First-principles data

RPBE + transition-state theory with r2SCAN vibrations run on Ni adatom on Al/Ni-terminated D513 Ni2Al3(01-11), ideal cut, lowest-energy termination (remark: the same calculation in r2SCAN missed its lab check on pure metals' adatoms; a lower form of the defect may exist; this ideal face wouldn't be stable in equilibrium) finished: log10 of the defect diffusion coefficient along [100] in cm²/s at 300 °C = -11.1, lg(δD) for surface mass transport parallel to [100], δD in cm³/s, T = 100 °C, stoichiometric crystal = -38.4, lg(δD) for surface mass transport parallel to [100], δD in cm³/s, T = 300 °C, stoichiometric crystal = -28.4, lg(δD) for surface mass transport parallel to [100], δD in cm³/s, T = 400 °C, stoichiometric crystal = -25.7
PBE0-D3(BJ) run on gas-phase reaction Mo(NMe2)5 → MoH(NMe2)4 + MeN=CH2 finished: imaginary frequency of the transition state (absolute value) = 132 1/cm, breaking C-H bond length in the transition state = 2.012 angstrom, breaking Mo-N bond length in the transition state = 2.520 angstrom, d(Mo-H) of the forming bond in the transition state = 1.785 angstrom
r2SCAN+rVV10 run on a-SiOCN (11 at.% H, Si40O40N18C10H14 supercell), reaction Si-O + H2 → Si-H + H-O of one molecule with one Si-O bond, at one 1.68 Å bond picked for a low transition state, with the attacked Si bonded to 2 O, 1 N and 1 C, and the leaving O to 2 Si at an angle of 153° to the bond (remark: not checked against measurements; the glass is a bond-switching model) finished: energy of the pre-reaction complex relative to the gas-phase molecule and the bare glass = -0.13 eV
PBE0-D4//rev-vdW-DF2 run on sublimation Ga3(NMe2)3H6(s) → Ga3(NMe2)3H6(g), molecular crystal, space group P21/c, 4 formula units per primitive cell (remark: the same calculation in rev-vdW-DF2 missed its lab check on differences between like compounds) finished: static-lattice sublimation energy = 97.1 kJ mol⁻¹, solid-to-gas enthalpy change at 298 K = 93.5 kJ mol⁻¹, D4 London dispersion contribution to the sublimation energy (no vibrations) = 93.4 kJ mol⁻¹
r2SCAN+rVV10 run on (Y, Ta) co-doped monoclinic ZrO2 (P21/c) with 6.25% Y and 6.25% Ta on the cation sites, stress-free, one quasi-random Zr28Y2Ta2O64 cell finished: average clamped static dielectric constant = 20.2, ε_min^S (static, smallest principal value) = 16.3, intermediate principal value of the clamped static dielectric tensor = 21.3, largest principal low-frequency dielectric constant, clamped (fixed strain) = 22.9
r2SCAN-D4//ωB97X-D3(BJ) run on the gas-phase ion-pair formation e⁻ + HfCp2(OMe)2 → HfCp2(OMe)⁺ + OCH3⁻ + e⁻ (remark: not checked against measurements) finished: 0 K thermochemical threshold energy = 8.24 eV
rev-vdW-DF2//r2SCAN+rVV10 run on clean (110) facet of W, reaction Mo(NMe2)4 → Mo(NMe2)3* + NMe2* (Mo(NMe2)4 = tetrakis(dimethylamido)molybdenum) at a full inhibitor layer of butanethiol (bound by BuSH → C4H9* + S* + ½ H2; 2.7 per nm²), less one molecule per cell,, 1.48 nm² cell (remark: not checked against measurements; the inhibitors move aside, over an unknown barrier; the top may be a constrained point on the way into the layer) finished: ETS relative to the separated reactants = 0.32 eV, change in transition-state energy on inhibition, inhibited minus uninhibited, most favourable site on each surface = 4.55 eV
r2SCAN+rVV10//rev-vdW-DF2 run on reaction Ta(NH)* → TaN* + H* on N-terminated ε-TaN(10-11) (remark: the same calculation in rev-vdW-DF2 missed its lab check) finished: activation barrier relative to the adsorbed reactant = 0.96 eV
rev-vdW-DF2 run on bare monoclinic HfO2(001) substrate, ordered monolayer of the phosphonic acid C11H25O4P (R-PO(OH)2 → RPO3H* + H*, R = 11-hydroxyundecyl, H* on a surface anion), 2.53 molecules per nm², 2 per cell (remark: this kind of calculation missed its lab check; such tilts were far too large; protons moved, so the layer isn't quite the equation's product; includes a rearrangement of the surface) finished: average chain tilt angle with respect to the surface normal = 66 deg
r2SCAN on HSE06 geometries run on beta-Ga2O3 in C2/m, no. 12, Cu atom occupying a Ga lattice site, charge 0, spin 1, on the Ga site with 6 O at a mean 2.00 Å, about Cs symmetry, nucleus: O with 3 Ga at 1.87 to 2.08 Å and 1 Cu at 1.98 Å, 1.98 Å from the atom with the most spin (remark: in a test radical the isotropic part was over 25% off the all-electron value) finished: a_iso(¹⁷O) = -28.0 MHz, ¹⁷O dipolar hyperfine coupling T (A∥ = a_iso + 2T) = -13.5 MHz
PBEsol run on α-cristobalite SiO2(101) with a single-silanol density of 4.9 nm⁻², band of the rock of CH2 bonded to two C (mixed with the rock of CH3 bonded to C; one mode per cell) at the reacting site after the step O-H* + Ru(EtCp)(dmpd) → O-Ru(EtCp)* + Hdmpd (dmpd = 2,4-dimethylpentadienyl), 1.6 nm² cell (remark: such values missed their lab check in r2SCAN+rVV10; the product may have lower forms) finished: harmonic frequency ω = 757 1/cm
optB88-vdW//rev-vdW-DF2 run on the reaction Ti(C2H5)Br3* → Ti(C2H4)Br3* + H* on Al-terminated γ-TiAl(110) (remark: the same calculation in rev-vdW-DF2 missed its lab check; further bonds break past the saddle) finished: activation barrier relative to the adsorbed reactant = 0.95 eV
RPBE//rev-vdW-DF2 run on the reaction SiClI3* → SiClI2* + I* on Ni/Si-terminated NiSi(111) (remark: not checked against measurements) finished: surface reaction energy ΔE, each adsorbate in its own cell = -1.56 eV
r2SCAN with semicore states run on amorphous oxide with a metal composition of In:Ga:Zn = 3:1:1, Zn atom (bonded to 4 O at 1.87 to 2.12 Å), defect-free, quenched sample 3 (remark: such values missed their lab check; a learned potential made the glass) finished: ⁶⁷Zn quadrupole coupling C_Q (eQV_zz/h) = -32.2 MHz
ωB97M-V//r2SCAN+rVV10 run on AlMe2(OiPr) adsorbed on hydroxylated α-Al2O3(0001), with 15.3 bridging OH per nm², coverage 0.73 per nm², intact (remark: not checked against measurements; counts from the monomer, though the vapour can be largely dimers) finished: adsorbate binding energy Eb (more negative = stronger binding) = -2.21 eV
B3LYP-D4/C-PCM with 12 explicit outer waters run on [PtCl2(OH)4]2- (solvent: water), octahedral, singlet finished: average platinum–chlorine bond length = 2.373 angstrom, average Pt–O distance to the hydroxo ligands = 2.023 angstrom, count of donated hydrogen bonds to outer-sphere water = 4, number of hydrogen bonds accepted from outer-sphere water molecules = 8
LC-ωPBE-D3(BJ)/SMD//B3LYP-D4 run on aqueous oxidation of the Si-P bond of SiH2(OH)-PH2 (a cluster model of phosphorus-doped silicon) by H2O2, 3 further explicit waters, etchant at 1 mol/L, an alternative to the lowest path found, multistep oxidation (remark: this method missed its lab check) finished: Gibbs energy of activation at 25 °C taken as the largest increase from the reactants or any preceding minimum = 145.2 kJ mol⁻¹
rev-vdW-DF2 run on CH3C(C)C adsorbate on Rh(111) finished: shortest interfacial C–Rh bond, adsorbate C to surface Rh = 1.95 angstrom, maximum C-C bond length within the adsorbate = 1.50 angstrom, d(C–H) in the adsorbate = 1.10 angstrom
ωB97M-V//ωB97X-D3(BJ) run on electron-impact dissociative attachment of HfHF gas forming HfF and H⁻ (remark: not checked against measurements; spin-contaminated) finished: 0 K thermochemical threshold energy = 1.88 eV
HSE06 on r2SCAN geometries run on amorphous In-Ga oxide (In:Ga = 1:1), O atom (bonded to 2 In and 1 Ga; 3.74 Å from the defect) at interstitial H (charge -1; as a hydroxyl; nearest metals Ga at 2.5 Å, In at 2.7 Å, Ga at 2.8 Å, In at 3.1 Å and Ga at 3.3 Å) (remark: such values missed their lab check; a learned potential made the glass; it may ionize in a larger cell; metals trap two of the electrons, and in HSE06 such forms are almost never as stable as charge +1; includes a lasting rearrangement of the glass) finished: ¹⁷O QCC (C_Q) = 5.56 MHz
ωB97X-D3(BJ) run on vapor-phase conversion of SiHCl3 and CH3 into SiHCl2 and CH3Cl by an abstraction mechanism finished: C-Cl bond length in the second product (bond formed by the reaction) = 1.77 angstrom, second-product Mayer bond order for the newly created C–Cl bond = 0.97, Hirshfeld atomic charge of C in the second reaction product = -0.08 e
PBEsol run on Sr-Rh compound Sr2Rh in Fm-3m, no. 225, r2SCAN structure (remark: the lattice has imaginary phonons at 295 K in one or more functionals) finished: ⟨vF⟩ = 3.68 ×10⁵ m/s
r2SCAN (VASP) run on SiC in P63mc, Ge on C's site at the quadruple Shockley stacking fault (4,4) on (0001), 4H polytype, Zhdanov numbers counted towards the Si face, charge 0, relative to its cubic site in the bulk (remark: not checked against measurements) finished: site energy at 0.9 Å from the fault center toward the cation face (hexagonal stacking) = 0.001 eV, site energy E_site in cubic (ABC) stacking at a distance of 1.6 Å from the central plane of the fault in the anion-face direction = 0.008 eV, site energy at 3.5 Å from the fault center toward the cation face (cubic stacking) = 0.016 eV, site energy E_site in cubic (ABC) stacking at a distance of 4.1 Å from the central plane of the fault in the anion-face direction = 0.032 eV, relative defect energy ΔE at a hexagonal (h) site 14.2 Å from the fault mid-plane towards the anion-polar face = 0.012 eV
HSE06 on r2SCAN geometries run on indium zinc oxide (amorphous, 1 In per 2 Zn), O atom (bonded to 4 In; 2.64 Å from the defect) at an O vacancy (charge 0; the missing O was bonded to 2 In and 2 Zn; nearest metals In at 1.5 Å, Zn at 1.9 Å, In at 2.6 Å, Zn at 3.0 Å and Zn at 3.0 Å) (remark: such values missed their lab check; a learned potential made the glass) finished: ¹⁷O QCC (C_Q) = 3.51 MHz
LAK on r2SCAN geometries run on amorphous In-Ga-Zn oxide (In:Ga:Zn = 1:1:4), O atom (bonded to 2 Ga and 2 Zn at 1.87 to 2.08 Å), defect-free, quenched sample 2 (remark: such values missed their lab check; a learned potential made the glass) finished: ¹⁷O QCC (C_Q) = -2.24 MHz
r2SCAN+rVV10 run on clean amorphous InGaZnO4 surface, etch step COF2(g) → COF (on 1 Ga and 1 O) + F (on 2 Zn) (COF2 breaking its C-F bond), 1.16 nm² cell (remark: one patch of a glass that a learned potential made; the path starts from an adduct) finished: change in zero-point energy upon adsorption, before reaction = 0.08 eV
ωB97M-V//ωB97X-D3(BJ) run on gaseous TiCl2(OH), name: dichloro(hydroxo)titanium (remark: a structure keeps a stray imaginary mode) finished: energy change of the anion on relaxation from the neutral geometry = -0.42 eV
r2SCAN+rVV10 run on HfI4 adsorbed on a free monolayer of MoS2, coverage 0.72 per nm², intact (remark: not checked against measurements) finished: adsorbate binding energy Eb (more negative = stronger binding) = -0.56 eV
transition-state theory with Eckart tunneling on r2SCAN-D4//ωB97X-D3(BJ) run on the gas-phase ligand exchange Rh(CH2CHCH2)3 + SiH3N(CH3)2 → Rh(CH2CHCH2)2(N(CH3)2) + SiH3CH2CHCH2 (remark: not checked against measurements) finished: log₁₀ of the rate coefficient in cm³ molecule⁻¹ s⁻¹ at 100 °C in the high-pressure limit = -34.6, log₁₀ of the rate coefficient in cm³ molecule⁻¹ s⁻¹ at 200 °C in the high-pressure limit = -31.0, log₁₀ of the rate coefficient in cm³ molecule⁻¹ s⁻¹ at 300 °C in the high-pressure limit = -28.6, log₁₀ of the rate coefficient in cm³ molecule⁻¹ s⁻¹ at 400 °C in the high-pressure limit = -26.9
HSE06 on r2SCAN+rVV10 geometries run on isolated slab with 6 metal-atom layers built from bulk P42/nmc ZrO2 in the (001) orientation, indexed on a 3.6 × 3.6 × 5.2 Å cell, at +1.5% biaxial strain, bare (remark: not checked against measurements) finished: energy of the bulk counterpart under the same strain above the strain-free bulk P21/c phase = 129.9 meV per cation
PBEsol at r2SCAN's lattice run on Cu2O in Pn-3m, vacancy of O next to interstitial H, charge +1, D2d but nearly Td symmetry (remark: the H fills the vacancy) finished: average distance between the defect H and its 4 neighbouring Cu atoms in a supercell of 72 lattice sites sampled at a single k-point = 1.639 angstrom
rev-vdW-DF2 run on the reaction CHCO* → CH* + CO* on Mo(111) (remark: this method missed its lab check) finished: activation barrier relative to the adsorbed reactant = 0.53 eV